NpNa₂O₂Br₄ (space group C2/m) was studied in r²SCAN+rVV10, where its enthalpy of formation equals -2.0 eV/atom. Within r2SCAN, YZnF5 (space group C2/c) is found to have an enthalpy of formation of -3.6 eV/atom. AuNi₃YB (space group P6/mmm) was studied in r2SCAN, where its enthalpy of formation equals -0.5 eV/atom. Eu2DyNbO6 (space group I4/m) was studied in r2SCAN, where its enthalpy of formation equals -3.3 eV/atom. YNiGa2 (space group Cmcm) was studied in r2SCAN, where its enthalpy of formation equals -0.7 eV/atom. Cs₅H₃I₂ (space group C2/m) was studied in r²SCAN+rVV10, where its enthalpy of formation equals -0.9 eV/atom. Al₃Pd₂IrSc₃ (space group P6̄2m) was studied in r2SCAN, where its enthalpy of formation equals -0.9 eV/atom. Within r2SCAN, Ta₅B₂As (space group I4/mcm) is found to have an enthalpy of formation of -0.7 eV/atom. Ni₉MnVNb (space group R3m) was studied in r2SCAN, where its enthalpy of formation equals -0.2 eV/atom. CeCo2GeN (space group Cmcm) was studied in r2SCAN, where its enthalpy of formation equals -0.7 eV/atom. InAgY₂ (space group Fm3̄m) was studied in r2SCAN, where its enthalpy of formation equals -0.5 eV/atom. Within r2SCAN, TiNb5Pt2 (space group P-4m2) is found to have an enthalpy of formation of -0.5 eV/atom. CuGdKO₃ (space group C2/m) was studied in r2SCAN, where its enthalpy of formation equals -2.2 eV/atom. Within r2SCAN, AlZn₇Ba₂ (space group P4̄m2) is found to have an enthalpy of formation of -0.2 eV/atom. Ba2YNpS6 (space group P21/c) was studied in r²SCAN+rVV10, where its enthalpy of formation equals -2.2 eV/atom. Al₃IrCa₃Si₂ (space group P6̄2m) was studied in r2SCAN, where its enthalpy of formation equals -0.6 eV/atom.